{"formula": "GeCl4 adsorbed on α-quartz SiO2(0001) with 9.7 geminal silanols per nm²", "case": "coverage 0.70 per nm², intact", "xc": "rev-vdW-DF2//r2SCAN+rVV10", "remark": "the same calculation in r2SCAN+rVV10 missed its lab check", "adsorption energy (negative if bound) [eV]": -0.33}